Calculated properties

compound; symmetry; case; method; result; experiment
Li2Ru2Ge2B; Cmcm; -; r2SCAN; cell volume per atom 12 Å³/atom; -
LaMn3AlN4; I4_1/a; -; r2SCAN; heat of formation -1.0 eV per atom; -
Lu6Mo2CrFe9; P-3m1; -; r2SCAN; "ρ_calc 10.06 g/cm3; energy of cohesion 4.60 eV per atom; Fermi-level density of states 0.636 per eV per atom"; -
Mg5VO6; P4/mmm; -; r2SCAN; "shear modulus μ 130 GPa; modulus of elasticity 311 GPa"; -
ScIn3O3; P1; -; r2SCAN; cell volume per atom 17 Å³/atom; -
CsAg; I4_1md; -; r2SCAN; heat of formation 0.2 eV per atom; -
MgTi2Se4; Fd-3m; -; r2SCAN; cell volume per atom 23 Å³/atom; -
AuHfTiO5; Pbcn; -; HSE06; cell volume per atom 13 Å³/atom; -
Ca3LaGaSb4; Immm; -; r2SCAN; "ρ_calc 4.70 g/cm3; decomposition energy (negative if stable) 80 meV atom⁻¹; energy of cohesion 3.61 eV per atom; Fermi-level density of states 0.11 per eV per atom"; -
Ni6O5(OH)2; R-3m; -; derived from the RPA on the spins' coupling (on r2SCAN+U's orbitals); RPA stabilization energy of the lowest antiferro- or ferrimagnetic order over FM 93 meV per magnetic atom; -
MnAuNbS4; Imma; -; r2SCAN+rVV10; heat of formation -0.8 eV per atom; -
chabazite-type AlPO4; -; -; r2SCAN; heat of formation -2.8 eV per atom; AlPO4 (hexagonal, P3121): formation enthalpy -1733 kJ/mol (298 K)
YZrFe3Al; P63mc; -; r2SCAN; "ρ_calc 6.36 g/cm3; decomposition energy (negative if stable) 71 meV atom⁻¹; energy of cohesion 4.76 eV per atom; Fermi-level density of states 0.36 per eV per atom"; -
Fe4CoNiPd2Al8; P4/mmm; -; r2SCAN+rVV10; "largest atomic magnetic moment 2.04 μB; saturation magnetic polarisation Js 0.15 T; abs((N_↑ − N_↓)/(N_↑ + N_↓)) at EF 4 %; min(E_non-FM) − EFM -69 meV per magnetic atom"; -
Mn6Ru2C; I4/mmm; -; r2SCAN; "largest atomic magnetic moment 3.95 μB; saturation magnetic polarisation Js 0.59 T; abs((N_↑ − N_↓)/(N_↑ + N_↓)) at EF 11 %; min(E_non-FM) − EFM -366 meV per magnetic atom"; -
Cr2Ge; P31m; -; r2SCAN; net magnetic moment μ 0.0 Bohr magnetons per atom; -
CrHfNSe2; P2_1/m; -; r2SCAN+rVV10; heat of formation -1.4 eV per atom; -
Cr2Si4O11; C2/m; -; r2SCAN+U+rVV10; calculated smallest direct band-gap energy Eg,dir 2.02 eV; -
LiCoTaS3; P3m1; -; r2SCAN+rVV10; heat of formation -1.1 eV per atom; -
Nb2MoO6; P-421m; -; r2SCAN; cell volume per atom 12 Å³/atom; -
FePdPtCr2Te4; P3m1; -; r2SCAN; "shear modulus μ 12 GPa; modulus of elasticity 32 GPa"; -
Y2Cr2C3; C2/m; (20-1)-oriented surface; r2SCAN; vacuum work function 3.2 eV; -
SiO2; I-42d; -; r2SCAN; "shear modulus μ 80 GPa; modulus of elasticity 213 GPa"; "SiO2 (amorphous, fused quartz): Young's modulus 70 GPa; SiO2 (amorphous, glass): shear modulus 31 GPa"
MoCrNi6; P4/mmm; -; r2SCAN; "ρ_calc 9.20 g/cm3; decomposition energy (negative if stable) 19 meV atom⁻¹; energy of cohesion 4.64 eV per atom; Fermi-level density of states 0.61 per eV per atom"; -